Simulation summary

DD-RSH-CAM run on zinc-blende AlAs [F-43m], interstitial Mn (remark: this charge state isn't settled) finished: d_min(Mn–As), q = +2 = 2.53 angstrom, d_min(Mn–As), q = +1 = 2.52 angstrom, d_min(Mn–As), q = 0 = 2.54 angstrom